| Crystal | Space group | System | Theory | Remark | Top optical phonon [cm-1] |
|---|---|---|---|---|---|
| Pb3HgS3Te | Pmm2 | - | GGA-PBEsol | without LO-TO splitting | 193 |
| Mo$_{3}$SSe$_{4}$Te | Cm, monoclinic | (100)-plane biaxial strain: -1.2% | rVV10 | without LO-TO splitting | 375 |
| MnCo$_{2}$Sn | Fm$\bar{3}$m, cubic | +3% equibiaxial strain in (001), other strain components zero | r²SCAN | without LO-TO splitting | 222 |
| ordered Sn$_{0.125}$Ge$_{0.625}$Si$_{0.25}$ | Amm2, orthorhombic | - | r²SCAN | without LO-TO splitting | 383 |
| LaF2I | R-3m | - | HSE06+D3 | without LO-TO splitting | 353 |
| 2H-CrS2 | P63/mmc | +3.6% shear strain between [11-20] and [0001] | PET-MAD-S 1.6+D3(BJ) (machine-learned potential) | without LO-TO splitting | 507 |
| nickel germanide | P2$_{1}$3, cubic | - | vdW-DF-cx | without LO-TO splitting | 259 |
| delta-AuSn | P63/mmc | -0.5% uniaxial strain along [11-20] | r²SCAN | doubtful: the k-mesh, or the interpolation on it, may be too coarse; without LO-TO splitting | 155 |